{"formula": "La₄IrRh₃Au₂ intermetallic", "sg": "Cm", "xc": "vdW-DF3-opt1", "mean density of states in a window of roughly ±0.2 eV centred on EF [states/eV per atom]": 0.697}
{"formula": "Ga₂NiIr₂CrTi₂", "sg": "P4̄m2", "xc": "DFT (LDA)", "mean density of states in a window of roughly ±0.2 eV centred on EF [states/eV per atom]": 0.568, "degree of spin polarisation around EF [%]": -27.82, "modulus of rigidity (Hill average) [GPa]": 76.55, "VRH-averaged elastic modulus E [GPa]": 206.9, "elastic constant C11 [GPa]": 367.1, "elastic constant C12 [GPa]": 118.2}
{"formula": "Ta₃Ru₃Pd₂ intermetallic", "sg": "Pmmm", "case": "-2.25% (100) biaxial strain, out-of-plane dimension fixed", "xc": "TPSS", "mean density of states in a window of roughly ±0.2 eV centred on EF [states/eV per atom]": 0.706}
{"formula": "L12 Pt3Ag", "sg": "Pm-3m", "case": "+0.5% uniaxial strain along [110]", "xc": "DFT (r2SCAN)", "remark": "doubtful", "mean density of states in a window of roughly ±0.2 eV centred on EF [states/eV per atom]": 0.892}
{"formula": "Pd2Sn3", "sg": "P63/mmc", "case": "-4.5% biaxial strain in the (10-10) plane", "xc": "BLYP", "mean density of states in a window of roughly ±0.2 eV centred on EF [states/eV per atom]": 0.328}
{"formula": "Nb4W3Mo2", "sg": "P-3m1", "xc": "DFT (PBEsol)", "mean density of states in a window of roughly ±0.2 eV centred on EF [states/eV per atom]": 0.545}
{"formula": "molybdenum platinum sulfide (MoPt₂S₆)", "sg": "C2/m", "xc": "rev-vdW-DF2", "mean density of states in a window of roughly ±0.2 eV centred on EF [states/eV per atom]": 0.385, "degree of spin polarisation around EF [%]": 24.26, "largest single-site spin moment (m_max) [μB]": 1.162}
{"formula": "Fe₃Ni intermetallic", "sg": "Immm", "case": "P = 8 GPa", "xc": "DFT (PBEsol)", "remark": "doubtful", "mean density of states in a window of roughly ±0.2 eV centred on EF [states/eV per atom]": 1.191, "degree of spin polarisation around EF [%]": -31.11}
{"formula": "TaCo2Al5", "sg": "I4/mmm", "xc": "DFT (PBEsol)", "mean density of states in a window of roughly ±0.2 eV centred on EF [states/eV per atom]": 0.210, "modulus of rigidity (Hill average) [GPa]": 109.2, "VRH-averaged elastic modulus E [GPa]": 265.9, "elastic constant C11 [GPa]": 296.6, "elastic constant C12 [GPa]": 85.07, "elastic constant C13 [GPa]": 98.29}
{"formula": "SrYMg₄Ir₂ intermetallic", "sg": "Amm2", "xc": "DFT (PBEsol)", "mean density of states in a window of roughly ±0.2 eV centred on EF [states/eV per atom]": 0.554}
{"formula": "Ag₈Li intermetallic", "sg": "P3̄m1", "xc": "DFT (LDA)", "mean density of states in a window of roughly ±0.2 eV centred on EF [states/eV per atom]": 0.277}
{"formula": "CrRuFe2", "sg": "P4/mmm", "xc": "revTPSS", "remark": "doubtful", "mean density of states in a window of roughly ±0.2 eV centred on EF [states/eV per atom]": 1.032, "⟨vF⟩ [10⁵ m/s]": 3.388, "degree of spin polarisation around EF [%]": -30.13, "largest single-site spin moment (m_max) [μB]": 1.860}
{"formula": "PrAgAl₃ intermetallic", "sg": "I4mm", "xc": "DFT (PBEsol)", "mean density of states in a window of roughly ±0.2 eV centred on EF [states/eV per atom]": 1.782, "degree of spin polarisation around EF [%]": 81.88, "largest single-site spin moment (m_max) [μB]": 2.092}
{"formula": "Sr₃PtIn₃Sn₂ intermetallic", "sg": "P6̄2m", "case": "uniaxial strain ∥ [0001]: -1%", "xc": "DFT (PBEsol)", "mean density of states in a window of roughly ±0.2 eV centred on EF [states/eV per atom]": 0.383, "elastic strain energy [meV/atom]": 0.624, "uniaxial stress (tension positive) [GPa]": -0.766}
{"formula": "potassium rhodium chloride (KRhCl₆)", "sg": "R3̄", "xc": "rSCAN", "remark": "doubtful: a missing or small moment may come from starting with too little spin, or none", "mean density of states in a window of roughly ±0.2 eV centred on EF [states/eV per atom]": 1.003}
{"formula": "Hf₂Pd₃Au₄ intermetallic", "sg": "C2/m", "xc": "GAM", "mean density of states in a window of roughly ±0.2 eV centred on EF [states/eV per atom]": 0.361}
{"formula": "FeCo2Ru5", "sg": "Cmmm", "xc": "DFT (PBEsol)", "remark": "not the ground state", "mean density of states in a window of roughly ±0.2 eV centred on EF [states/eV per atom]": 1.205, "degree of spin polarisation around EF [%]": 3.93, "largest single-site spin moment (m_max) [μB]": 1.726}
{"formula": "CdGa₃ intermetallic", "sg": "Cmmm", "case": "uniaxial strain ∥ [010]: -1%", "xc": "DFT (r2SCAN)", "mean density of states in a window of roughly ±0.2 eV centred on EF [states/eV per atom]": 0.336, "uniaxial stress (tension positive) [GPa]": -0.518}
{"formula": "UCo2Si2", "sg": "P4/nmm", "xc": "PBEsol+SOC", "mean density of states in a window of roughly ±0.2 eV centred on EF [states/eV per atom]": 1.651, "largest single-site spin moment (m_max) [μB]": 0.172, "maximum absolute m_orb over all atomic sites [μB]": 0.267}
{"formula": "Ag₃Cu₃Ga₂ intermetallic", "sg": "Pmmm", "case": "with the lattice vectors of Pd₃Cu₃Ga₂", "xc": "DFT (LDA)", "mean density of states in a window of roughly ±0.2 eV centred on EF [states/eV per atom]": 0.259}
{"formula": "NbPt₆Ga intermetallic", "sg": "P4/mmm", "xc": "mBEEF", "mean density of states in a window of roughly ±0.2 eV centred on EF [states/eV per atom]": 0.306}
{"formula": "CaPdInGe", "sg": "R3m", "xc": "DFT (PBEsol)", "mean density of states in a window of roughly ±0.2 eV centred on EF [states/eV per atom]": 0.432, "⟨vF⟩ [10⁵ m/s]": 6.297}
{"formula": "HfMn₂Cu intermetallic", "sg": "P4/mmm", "xc": "PBEsol+SOC", "mean density of states in a window of roughly ±0.2 eV centred on EF [states/eV per atom]": 1.051, "largest single-site spin moment (m_max) [μB]": 2.417, "maximum absolute m_orb over all atomic sites [μB]": 0.041}
{"formula": "Zr3NbAl2C2", "sg": "P3m1", "case": "+1% biaxial strain in the (0001) plane", "xc": "BEEF-vdW", "mean density of states in a window of roughly ±0.2 eV centred on EF [states/eV per atom]": 0.389, "elastic strain energy [meV/atom]": 2.600, "half-trace of the in-plane stress tensor (compression negative) [GPa]": 2.550}
{"formula": "CaAgGa3", "sg": "I-4m2", "xc": "hybrid DFT (HSE06)", "mean density of states in a window of roughly ±0.2 eV centred on EF [states/eV per atom]": 0.324}
{"formula": "AgAu2AsTe4", "sg": "I-42m", "xc": "SG4", "mean density of states in a window of roughly ±0.2 eV centred on EF [states/eV per atom]": 0.428}
{"formula": "Sr2CuAuIn4", "sg": "Amm2", "xc": "HISS", "remark": "doubtful", "mean density of states in a window of roughly ±0.2 eV centred on EF [states/eV per atom]": 0.270}
{"formula": "calcium gold antimonide (CaAuSb)", "sg": "P6₃mc", "case": "+0.8% biaxial strain parallel to (101̄0)", "xc": "r²SCAN-L", "remark": "doubtful: the average over energy may be far from the value at the Fermi level itself, and can even change the other way", "mean density of states in a window of roughly ±0.2 eV centred on EF [states/eV per atom]": 0.036}
{"formula": "Mo5Fe", "sg": "C2/m", "xc": "DFT (LDA)", "mean density of states in a window of roughly ±0.2 eV centred on EF [states/eV per atom]": 0.852, "degree of spin polarisation around EF [%]": 25.37, "largest single-site spin moment (m_max) [μB]": 2.240}
{"formula": "Nb₈Fe intermetallic", "sg": "Fmmm", "case": "P = 4 GPa", "xc": "DFT (LDA)", "mean density of states in a window of roughly ±0.2 eV centred on EF [states/eV per atom]": 0.975}
{"formula": "PtGdPO", "sg": "P4/nmm", "xc": "DFT (r2SCAN)", "mean density of states in a window of roughly ±0.2 eV centred on EF [states/eV per atom]": 0.332, "degree of spin polarisation around EF [%]": -7.89, "largest single-site spin moment (m_max) [μB]": 6.747}
{"formula": "yttrium carbide (Y₃C)", "sg": "R3̄m", "case": "P = 1.5 GPa", "xc": "optB88-vdW", "mean density of states in a window of roughly ±0.2 eV centred on EF [states/eV per atom]": 1.072, "⟨vF⟩ [10⁵ m/s]": 1.925}